1. In3GaSe4 [P3m1], +1% biaxial strain parallel to (0001): rev-vdW-DF2 strain normal to the (0001) plane -0.713 %
2. zirconium monobromide [R-3m], +2.4% biaxial strain parallel to (0001): PBE+D3(BJ) strain normal to the (0001) plane -1.099 %
3. In2NAs [R3m], -1% biaxial strain in the (0001) plane: DFT (PBE) strain normal to the (0001) plane 0.620 %
4. MgZn3O4 [P3m1], +2.4% biaxial strain in the (0001) plane: DFT (PBE) strain normal to the (0001) plane -2.451 %
5. Sc2InGaO6 [P-3m1], +0.8% biaxial strain parallel to (0001): DFT (PBEsol) strain normal to the (0001) plane -0.535 %
6. InGa4P2Sb3 [R3m], -1.5% biaxial strain in the (0001) plane: DFT (PBEsol) strain normal to the (0001) plane 0.744 %
7. hexagonal indium nitride, +1.2% biaxial strain parallel to (0001): DFT (PBE) strain normal to the (0001) plane -0.882 %
8. YFe3 [R-3m], +2% biaxial strain parallel to (0001): DFT (PBEsol) strain normal to the (0001) plane -1.359 %